Calculated properties

When monoclinic Hf2AlSiGe (space group Cm, monoclinic) is calculated with RPA@r²SCAN, the mixing energy relative to Hf2AlSi2 and Hf2AlGe2 in the Immm structure is 3.129 meV/atom.